Simulation summary

At the HSE12 level, 1T-tin(IV) selenide (P-3m1, No. 164) shows a computed bandgap energy of 1.57 eV. Experiment gives it a band gap of 1.0 eV.

At the BEEF-vdW level, In2SbGaAlAs5 (Cm, No. 8) (+4.5% uniaxial deformation along [001]) shows a computed bandgap energy of 0.22 eV.

According to HSE06, SnPd8Ge (C2/m, No. 12) has a computed bandgap energy of 0.00 eV.

At the HSE06+D3(BJ) level, PtSeTe (P-3m1, No. 164) (-1.5% uniaxial deformation along [1-100]) shows a computed bandgap energy of 0.00 eV.

According to vdW-DF-cx, Al2CuAgO4 (P-6m2, No. 187) (+1% (0001) biaxial strain) has a computed bandgap energy of 1.19 eV.

According to HSE03, Al2InP3 (Immm, No. 71) has a computed bandgap energy of 0.00 eV.

According to SCAN0, AlTlBa2O5 (Imma, No. 74) has a computed bandgap energy of 1.40 eV.

At the TASK level, AgRhS2 (R-3m) shows a computed bandgap energy of 1.10 eV.

According to PBEsol, Ni2CuCa2 (Immm, No. 71) has a computed bandgap energy of 0.00 eV.

According to HSE12, tetrapalladium sulfide (P-421c, No. 114) has a computed bandgap energy of 0.00 eV.

At the HSE06 level, PtLa2Se (P4/mmm, No. 123) shows a computed bandgap energy of 0.00 eV.

According to LDA, YLaSbC2 (I4mm, No. 107) (lattice fixed to that of LaYSbO2) has a computed bandgap energy of 0.00 eV.